Simulation summary

We ran transition-state theory on HSE06-D3(BJ)//r2SCAN+rVV10 on the reaction O-H* + Ru(PhEt)(Et-chd) → O-Ru(PhEt)(Et-chd·H)* (Ru(PhEt)(Et-chd) = (1-ethyl-1,4-cyclohexadiene)(ethylbenzene)ruthenium) at a full inhibitor layer of acetic acid (bound by AcOH + OH* → C2H3O2* + H2O; 0.7 per nm²) on methylated a-SiO2 representing SiOCH, with surface densities of 2.8 nm⁻² for Si-CH3 and 1.4 nm⁻² for OH (1.45 nm² cell, gas at 10 Pa) (remark: not checked against measurements; one patch of a glass that a learned potential made; the slab may have a lower form; with estimated vibrations) and found that its decadic logarithm of the reverse reaction rate constant, k in s⁻¹, at 250 °C is 5.5.